Computed values

We ran r2SCAN + Landauer transport on the Sn-doped Σ17(530)[001] symmetric tilt grain boundary in bcc Mo (substitutional (Mo replaced), solute loading 1.15 atoms per nm²) (remark: this method missed its lab check on pure metals' clean boundaries; may not be converged) and found that its excess specific resistance relative to the clean boundary is 0.053 fΩ m², its RA product is 0.914 fΩ m², its average reflection probability R is 52.2 % and its area-normalised Landauer conductance, G/A is 0.5717 ×10¹⁵ S/m². When dissociation of adsorbed Ti(C<sub>6</sub>H<sub>6</sub>)<sub>2</sub> into adsorbed Ti(C<sub>6</sub>H<sub>6</sub>) and C<sub>6</sub>H<sub>6</sub> on the Si-terminated (111) surface of C54 TiSi<sub>2</sub> carrying 7.7 CH<sub>3</sub> per nm² (surface cell area 1.82 nm²) is calculated with harmonic transition-state theory on optB88-vdW//rev-vdW-DF2 (remark: the same calculation in rev-vdW-DF2 missed its lab check on clean surfaces' barriers; the surface itself rearranges; may be too fast, as any rise to the separated fragments isn't counted), the 200 °C forward rate constant, log10(k/s⁻¹) is -6.7, the 300 °C forward rate constant, log10(k/s⁻¹) is -3.3, the 400 °C forward rate constant, log10(k/s⁻¹) is -0.9 and the log10 of the unblocked reaction probability per gas-surface encounter at 300 °C (no blocking by the layer) is -14.0. We ran G0W0@ωB97X-D3(BJ)//ωB97X-D3(BJ) on gaseous MoCl3(NCMe)2 (name: bis(acetonitrile)trichloromolybdenum) (remark: not checked against measurements) and found that its BE of occupied level 1 (levels counted from the highest, degeneracies grouped) is 6.7 eV, its BE of occupied level 2 (levels counted from the highest, degeneracies grouped) is 7.6 eV, its BE of occupied level 3 (levels counted from the highest, degeneracies grouped) is 7.8 eV, its BE of occupied level 4 (levels counted from the highest, degeneracies grouped) is 9.5 eV, its BE of occupied level 5 (levels counted from the highest, degeneracies grouped) is 9.9 eV and its BE of occupied level 6 (levels counted from the highest, degeneracies grouped) is 10.4 eV. We ran HSE06 on r2SCAN+rVV10 geometries on wurtzite Al0.75Sc0.25N with Mg on 2.08% of the cation sites and Zr on 2.08% of the cation sites (stress-free, one quasi-random Al34Sc12ZrMgN48 cell, uniform polarization reversal through the layered hexagonal structure) (remark: not checked against measurements) and found that its ferroelectric switching energy barrier is 105.7 meV per formula unit. When Ca on Y's site next to N on O's site in cubic Y2O3 (space group Ia-3) (in its lowest form at each charge) is calculated with DD-r2SCAN (remark: not checked against measurements), the trace of the relaxation volume tensor for q = -1, E<sub>F</sub> at the VBM is 6.3 Å³ and the relaxation volume at charge -1, Fermi level at the bottom of the conduction band is 1.7 Å³. When Sn on Si's site in Si2CN4 (space group Aea2) (with the pure elements as reservoirs) is calculated with HSE (remark: not checked against measurements), the defect formation energy with E<sub>F</sub> halfway between the VBM and CBM is 4.15 eV, the ground-state defect charge for E<sub>F</sub> − E<sub>V</sub> = E<sub>g</sub>/2 is 0.00 e, the formation energy (charge 0, Fermi level at VBM) is 4.15 eV and the formation energy (charge -2, Fermi level at VBM) is 11.60 eV. When one impact of a neutral 25 eV He atom on F/Si(100) at a coverage of 13.5 atoms/nm² (starting from the clean p(2×2) buckled-dimer surface) (normally incident, aimed 0.72 Å from F at height 1.0 Å and 1.81 Å from Si at depth 0.2 Å, substrate temperature 0 K, depths relative to the highest substrate atom, negative above it) is calculated with r2SCAN molecular dynamics (remark: one trajectory, not a mean), the kinetic energy (KE) of the bombarding particle after 77.1 fs is 6.69 eV. When Li on Mg's site next to Sc on Mg's site in MgO (space group Fm-3m) (charge +1, spin 1/2, about Cs symmetry, nucleus: O with 6 Mg at 2.08 to 2.13 Å, 2.94 Å from the atom with the most spin, mean of 2 alike) is calculated with r2SCAN on HSE06 geometries (remark: HSE06, which gave the structure, may spread the hole too far; in a test radical the isotropic part was over 25% off the all-electron value), the isotropic ¹⁷O HFCC is -3.11 MHz and the ¹⁷O anisotropic hfi parameter (A∥ − a)/2 is -5.54 MHz. We ran r2SCAN ΔSCF on r2SCAN+rVV10 geometries on a surface Hf atom (bonded to 6 O, and to I of the adsorbate; 1.4 Å below the adsorbate-free surface's top heavy atom; one of 4 alike) beside intact adsorbed HfI4 on bare monoclinic-phase HfO<sub>2</sub> (-111) substrate (surface coverage 0.76 nm⁻²) (remark: its lab check passed, but had no case like this; its calibration, in a metal, may not carry over; less sure for a transition metal in a compound) and found that its Hf 4f7/2 core-level binding energy (CLBE, from the surface's pre-adsorption vacuum level, aligned to one measured peak) is 21.41 eV. When an H atom (neighbours In at 1.87 Å (which has 5 O), In at 1.97 Å (5 O); nearest O at 2.55 and 2.71 Å) at an O vacancy holding one H (charge +1; as H on metal; the missing O was bonded to 2 In and 1 Ga; nearest metals In at 1.9 Å, In at 2.1 Å, Ga at 2.7 Å, Ga at 3.1 Å and Ga at 3.4 Å) in amorphous In-Ga-Zn oxide (In:Ga:Zn = 3:2:1) is calculated with HSE06 on r2SCAN geometries (remark: such values missed their lab check, which had only other elements; a learned potential made the glass), the ²H NMR quadrupolar coupling parameter C_Q is 0.062 MHz and the electric field gradient asymmetry parameter is 0.19. When the V<sub>Al</sub>–N<sub>O</sub> pair in theta-aluminum oxide (space group C2/m) (charge -1, spin 1/2, on the Al site with 4 O at a mean 1.77 Å and the O site with 3 Al at a mean 1.79 Å, about C1 symmetry, nucleus: O with 1 N at 1.35 Å and 1 Al at 1.95 Å, 1.35 Å from the atom with the most spin) is calculated with r2SCAN on HSE06 geometries (remark: this charge is never the stable one), the C<sub>Q</sub>(¹⁷O) is -12.3 MHz and the ∫(ρ↑ − ρ↓) dV over the atom's Voronoi cell is 0.304 electrons. When a Zn atom (bonded to 5 O at 1.98 to 2.21 Å) in non-crystalline In-Zn oxide of metal composition In:Zn = 2:1 (quenched structure 3, no defects) is calculated with HSE06 on r2SCAN geometries (remark: such values missed their lab check; a learned potential made the glass), the C_Q(⁶⁷Zn) is -12.6 MHz. When interstitial W in HfZrO4 (space group P-1) (an ordered alloy) is calculated with DD-RSH-CAM, the W–O nearest-neighbour bond length for charge -2 is 2.09 Å. We ran HSE06 band edges on the r2SCAN+rVV10 line-up on a shorted capacitor of polar (Pca21) Hf0.5Zr0.5O2 (001) between Mo(110) electrodes (8 cation planes thick, ordered alloy, bcc Mo strained to fit the film, abrupt single-domain model, polarization counted from cubic fluorite, with Mo in place of all the outermost cations and 1 O added for each outermost cation at its top interface, polarized away from the top interface) (remark: this method missed its lab check; sensitive to spin; the film became distorted at an interface) and found that its Schottky barrier for electrons Φ<sub>Bn</sub> (P away from the contact) is 3.15 eV, its electron barrier height for polarization directed toward the interface is 1.84 eV, its Schottky barrier for holes Φ<sub>Bp</sub> (P away from the contact) is 2.63 eV and its hole barrier Φ<sub>h</sub> at the interface with positive bound polarization charge is 3.94 eV. We ran ωB97M-V//ωB97X-D3(BJ) on the gas-phase dissociative ionization e⁻ + MnCp(C2Me2)(CO) → MnCp(CO) + MeC≡CMe⁺ + 2 e⁻ (C2Me2: 2-butyne) (remark: not checked against measurements; a ground state's spin is unsure) and found that its minimum energy thermochemically required for the reaction at 0 K is 10.17 eV. We ran r2SCAN on HSE06 geometries on a Mo<sub>i</sub> center in gallium(III) nitride (GaN) (charge +1, spin 1/2, about C3v symmetry, nucleus: Mo with 6 N at 2.25 to 2.36 Å and 6 Ga at 2.30 to 2.69 Å, part of the defect and with the most spin) (remark: transition-metal guests' couplings missed their lab check; the orbital term is left out, and may be large) and found that its ⁹⁵Mo Fermi contact coupling is 84.5 MHz and its anisotropic ⁹⁵Mo hyperfine constant b (A∥ = a + 2b) is -18.8 MHz. When the reaction Al(Me-amd)I* → AlI* + Me-amd* on Al-terminated Ni2Al3(10-11) (Me-amd: N,N'-dimethylacetamidinate) is calculated with rev-vdW-DF2 (remark: this method missed its lab check), the energy barrier for the surface reaction from the adsorbed initial state is 0.73 eV. When Au migration by the vacancy mechanism in PtAl2 (space group Fm-3m) (on Al's site, paired with a vacancy of Al) is calculated with optB86b-vdW on r2SCAN geometries (remark: the same calculation in r2SCAN missed its lab check; an upper bound), the activation energy for diffusion with a frozen-in vacancy concentration is 0.81 eV. We ran r2SCAN+rVV10//rev-vdW-DF2 on TiBr4 adsorbed on Al-terminated γ-TiAl(110) precovered with 7.3 Br per nm² (1.37 nm² cell) (remark: the same calculation in rev-vdW-DF2 missed its lab check on clean surfaces; the surface itself rearranges; an adsorbed state may be short-lived; the layer has a lower arrangement that the search missed; may include a further rebuilding of the surface; the slab's lower magnetic state isn't used) and found that its E<sub>ads</sub> (negative if bound) is -0.55 eV. When the (100) surface of tetragonal zirconium trialuminide (ZrAl<sub>3</sub>) (space group I4/mmm) (D023 structure, 16.0 Å slab, relaxed in the 1×1 cell, cut between atomic planes 2.00 Å apart, with Zr and Al outermost on both sides, for the Al atom 0.23 Å below the outermost atom) is calculated with r²SCAN, the outward relaxation relative to the bulk-terminated position is -0.08 Å, the in-plane shift Δr<sub>∥</sub> from the bulk lattice site is 0.03 Å, the Bader charge is -0.39 e and the minimum Al-Al distance is 2.772 Å. We ran B3LYP-D4/C-PCM on the transition state in the aqueous cleavage of the Si-O bond of Si(C(CH3)3)(CH3)2-OSiH3 (a cluster model of a silylated oxide or low-k film) by HF2⁻ (3 further explicit waters, etchant at 1 mol/L, direct path with no adduct; at this point: Si-F forms, Si-O breaks and H transfer) and found that its Si–O_LG distance (LG: leaving group) is 1.812 Å, its imag. freq. (abs. value) is 110 1/cm, its length of the forming Si–F bond is 2.289 Å and its angle of the bond being formed to the leaving-group bond is 173 degrees. We ran r2SCAN ΔSCF on r2SCAN+rVV10 geometries on a Cl atom (bonded to Si) of intact adsorbed SiMe2Cl2 on clean (111) surface of iridium (surface coverage 0.98 nm⁻²) (remark: not checked against measurements; at best metastable, as a reacted form is lower; the hole is probably overscreened in this small cell; a charge-transfer final state, so the main line may lie higher) and found that its core-level Cl 2p3/2 binding-energy shift (relative to Cl bonded to Si in gaseous SiMe2Cl2, after adding the adsorbate-free surface's work function) is -0.39 eV and its final-state (screening) part of the Cl 2p3/2 shift (relative to Cl bonded to Si in gaseous SiMe2Cl2, after adding the adsorbate-free surface's work function) is -1.37 eV. We ran GGA-PBEsol on the band of the O-H stretch of OH bonded to Ga and Mo (one mode per cell) at the reacting site before the step O-MoO2Cl* + H2O → O-MoO2(OH)* + HCl (earlier: MoO2Cl2 binds at O-H and loses Cl as HCl) on amorphous InGaZnO4 with 6.9 OH per nm² (1.2 nm² cell) (remark: not checked against measurements; one small patch, and a learned potential made the glass; rough, from few k-points) and found that its in-plane IR intensity per cell (x + y) is 16 km/mol. We ran binary-encounter-Bethe (BEB) theory on G0W0 levels//ωB97X-D3(BJ) on gaseous MoCl3(NMe2) (name: trichloro(dimethylamido)molybdenum) (remark: not checked against measurements) and found that its total electron ionization cross section at 10 eV is 0.256 Å², its total electron ionization cross section at 12 eV is 0.971 Å², its total electron ionization cross section at 15 eV is 4.01 Å², its total electron ionization cross section at 20 eV is 9.60 Å², its total electron ionization cross section at 30 eV is 17.1 Å² and its total electron ionization cross section at 50 eV is 22.9 Å².